- SrH2(011)/LaAsTe(101): r²SCAN+rVV10 with HSE06 band edges valence band offset of SrH2 with respect to LaAsTe -1.80 eV, conduction band offset of SrH2 with respect to LaAsTe 1.95 eV
- Fm-3m ZrO2(111) on R3m InSe(0001): r²SCAN+rVV10 with HSE06 band edges valence band offset of ZrO2 with respect to InSe -2.38 eV, conduction band offset of ZrO2 with respect to InSe 1.49 eV
- CaS(100)/BaSrTi2O6(110) [perovskite (100)]: r²SCAN+rVV10 with HSE06 band edges valence band offset of CaS with respect to BaSrTi2O6 1.89 eV, conduction band offset of CaS with respect to BaSrTi2O6 1.98 eV
- P63/mmc LiNbO2(0001) on P42/mnm TiO2(110): r²SCAN+rVV10 with HSE06 band edges valence band offset of LiNbO2 with respect to TiO2 3.05 eV, conduction band offset of LiNbO2 with respect to TiO2 2.03 eV
- CsCuO(110)/Na2S(110): r²SCAN+rVV10 with HSE06 band edges valence band offset of CsCuO with respect to Na2S 1.53 eV, conduction band offset of CsCuO with respect to Na2S 0.136 eV
- Ge3N4(10-10)/NaCl(100): r²SCAN+rVV10 with HSE06 band edges valence band offset of Ge3N4 with respect to NaCl 1.79 eV, conduction band offset of Ge3N4 with respect to NaCl -1.07 eV
- Bi2O2S(021)/InSe(0001) (P63/mmc): r²SCAN+rVV10 with HSE06 band edges valence band offset of Bi2O2S with respect to InSe 0.402 eV, conduction band offset of Bi2O2S with respect to InSe 0.616 eV
- K2PtCl6(111)/Cs2TeBr6(111): r²SCAN+rVV10 with HSE06 band edges valence band offset of K2PtCl6 with respect to Cs2TeBr6 -1.23 eV, conduction band offset of K2PtCl6 with respect to Cs2TeBr6 -0.741 eV
- Fddd RuAl2(001) on P21/c BaO2H2(10-1): r²SCAN+rVV10 with HSE06 band edges valence band offset of RuAl2 with respect to BaO2H2 5.05 eV, conduction band offset of RuAl2 with respect to BaO2H2 -0.839 eV
- BeO(10-10)/ZnWO4(010): r²SCAN+rVV10 with HSE06 band edges valence band offset of BeO with respect to ZnWO4 0.381 eV, conduction band offset of BeO with respect to ZnWO4 5.63 eV
- R-3c AlF3(10-14) on F-43m SiGe(110): r²SCAN+rVV10 with HSE06 band edges valence band offset of AlF3 with respect to SiGe -7.74 eV, conduction band offset of AlF3 with respect to SiGe 2.00 eV
- MoSe2(0001)/AlInAs2(112) [zincblende (110)]: r²SCAN+rVV10 with HSE06 band edges valence band offset of MoSe2 with respect to AlInAs2 -0.0780 eV, conduction band offset of MoSe2 with respect to AlInAs2 -0.0748 eV
- Pnma GeS(100) on I-42d CuInSe2(110): r²SCAN+rVV10 with HSE06 band edges valence band offset of GeS with respect to CuInSe2 -0.0630 eV, conduction band offset of GeS with respect to CuInSe2 0.884 eV
- Sr2NI(10-14)/InAs(110): r²SCAN+rVV10 with HSE06 band edges valence band offset of Sr2NI with respect to InAs -0.316 eV, conduction band offset of Sr2NI with respect to InAs 2.19 eV
- InGaN2(100) [wurtzite (11-20)]/CaCrO4(110): r²SCAN+rVV10 with HSE06 band edges valence band offset of InGaN2 with respect to CaCrO4 2.72 eV, conduction band offset of InGaN2 with respect to CaCrO4 0.757 eV
- InN(11-20)/ZnSe(110): r²SCAN+rVV10 with HSE06 band edges valence band offset of InN with respect to ZnSe -0.316 eV, conduction band offset of InN with respect to ZnSe -1.97 eV
- SrBiO3(011)/4H SiC(0001)B, lattice match 3: r²SCAN+rVV10 with HSE06 band edges valence band offset of SrBiO3 with respect to SiC -0.00634 eV, conduction band offset of SrBiO3 with respect to SiC -2.06 eV
- Ag2BaSnS4(001)/CaMoO4(112): r²SCAN+rVV10 with HSE06 band edges valence band offset of Ag2BaSnS4 with respect to CaMoO4 3.66 eV, conduction band offset of Ag2BaSnS4 with respect to CaMoO4 0.158 eV
- P2O5(100)/GaAs(110): r²SCAN+rVV10 with HSE06 band edges valence band offset of P2O5 with respect to GaAs -5.88 eV, conduction band offset of P2O5 with respect to GaAs 0.417 eV
- P-43m Cu3NbS4(100) on Fd-3m Si(100): r²SCAN+rVV10 with HSE06 band edges valence band offset of Cu3NbS4 with respect to Si -1.05 eV, conduction band offset of Cu3NbS4 with respect to Si 0.414 eV
- CaCd2As2(0001)/hexagonal MoS2(0001): r²SCAN+rVV10 with HSE06 band edges valence band offset of CaCd2As2 with respect to MoS2 1.05 eV, conduction band offset of CaCd2As2 with respect to MoS2 0.506 eV
- Ge(100)/SrTiO3(100): r²SCAN+rVV10 with HSE06 band edges valence band offset of Ge with respect to SrTiO3 3.39 eV, conduction band offset of Ge with respect to SrTiO3 0.722 eV
- AlAs(110)/BeSe(100): r²SCAN+rVV10 with HSE06 band edges valence band offset of AlAs with respect to BeSe 0.821 eV, conduction band offset of AlAs with respect to BeSe -0.535 eV
- Pnma Sb2S3(100) on F-43m AlSb(110): r²SCAN+rVV10 with HSE06 band edges valence band offset of Sb2S3 with respect to AlSb -0.840 eV, conduction band offset of Sb2S3 with respect to AlSb -0.609 eV
- GaAs(110)/ferroelectric orthorhombic HfO2(110): r²SCAN+rVV10 with HSE06 band edges valence band offset of GaAs with respect to HfO2 3.74 eV, conduction band offset of GaAs with respect to HfO2 -0.994 eV [experiment: the interface of GaAs with HfO2: valence band offset = 2.59 eV (GaAs's edge is the higher, film, HR-XPS core-level); the interface of HfO2 with GaAs: conduction band offset = 1.9 eV (in size)]
- RbLuS2(0001)/GaP(111)B: r²SCAN+rVV10 with HSE06 band edges valence band offset of RbLuS2 with respect to GaP 0.290 eV, conduction band offset of RbLuS2 with respect to GaP 1.31 eV
- Na2Se(110)/Si(100), lattice match 3: r²SCAN+rVV10 with HSE06 band edges valence band offset of Na2Se with respect to Si -1.93 eV, conduction band offset of Na2Se with respect to Si -0.0946 eV
- MgF2(100)/AlNbO4(20-1): r²SCAN+rVV10 with HSE06 band edges valence band offset of MgF2 with respect to AlNbO4 -4.02 eV, conduction band offset of MgF2 with respect to AlNbO4 0.497 eV
- tetragonal GeO2(100)/LaCuOS(001): r²SCAN+rVV10 with HSE06 band edges valence band offset of GeO2 with respect to LaCuOS -3.83 eV, conduction band offset of GeO2 with respect to LaCuOS -2.94 eV
- tetragonal PbTiO3(100)/GaAs(110): r²SCAN+rVV10 with HSE06 band edges valence band offset of PbTiO3 with respect to GaAs -1.40 eV, conduction band offset of PbTiO3 with respect to GaAs 0.155 eV
- AgI(100)/Na4OI2(001): r²SCAN+rVV10 with HSE06 band edges valence band offset of AgI with respect to Na4OI2 -0.0991 eV, conduction band offset of AgI with respect to Na4OI2 -1.55 eV
- TlBr(110)/monoclinic Ga2O3(100): r²SCAN+rVV10 with HSE06 band edges valence band offset of TlBr with respect to Ga2O3 1.73 eV, conduction band offset of TlBr with respect to Ga2O3 -0.587 eV